With r²SCAN+U, we obtain for CoFe7Mo12O48 (P1) a density of 3.60 g/cm³ and an energy above competing phases of 7 meV/atom.
With r2SCAN meta-GGA, we obtain for Be5N4Ti (Pmmn) a density of 3.43 g/cm³ and a cohesive energy of 5.48 eV/atom.
With r2SCAN meta-GGA, we obtain for HePTa4 (I422) (spin-restricted) a density of 13.89 g/cm³, a cohesive energy of 5.58 eV/atom and a states at Fermi level of 0.767 per eV per atom.
With r2SCAN meta-GGA, we obtain for Ba3NiO5 (I4/mcm) a density of 5.97 g/cm³, an energy above competing phases of 73 meV/atom, a cohesive energy of 5.02 eV/atom and a states at Fermi level of 0.38 per eV per atom.
Calculations on AlO2Tl (Pna21) with r2SCAN meta-GGA yield a density of 7.24 g/cm³, an energy above competing phases of -10 meV/atom and a cohesive energy of 5.17 eV/atom.
Calculations on CuAl2PN4 (I-4) with r²SCAN+rVV10 yield a density of 4.30 g/cm³, an energy above competing phases of 62 meV/atom and a cohesive energy of 5.29 eV/atom.
With r²SCAN+rVV10, we obtain for F3H3HgO (R-3) a density of 5.67 g/cm³, an energy above competing phases of 36 meV/atom and a cohesive energy of 3.10 eV/atom.
With r2SCAN meta-GGA, we obtain for Ga37Nb9Ti9Zn17 (Immm) a density of 7.56 g/cm³, an energy above competing phases of 49 meV/atom, a cohesive energy of 3.52 eV/atom and a states at Fermi level of 0.40 per eV per atom.
Calculations on CsGe2NiRh (I-4m2) with r2SCAN meta-GGA yield a density of 6.14 g/cm³, an energy above competing phases of 42 meV/atom, a cohesive energy of 4.04 eV/atom and a states at Fermi level of 0.20 per eV per atom.
Calculations on CNRe5 (P-6m2) with r2SCAN meta-GGA yield a density of 19.02 g/cm³, an energy above competing phases of 12 meV/atom, a cohesive energy of 7.24 eV/atom and a states at Fermi level of 0.31 per eV per atom.
Calculations on Ba3MoO6 (P21/c) with r2SCAN meta-GGA yield a density of 5.94 g/cm³, an energy above competing phases of 23 meV/atom and a cohesive energy of 5.67 eV/atom.
Calculations on NbSeSi3Zr (Cmcm) with r2SCAN meta-GGA yield a density of 5.63 g/cm³, a cohesive energy of 5.57 eV/atom and a states at Fermi level of 0.30 per eV per atom.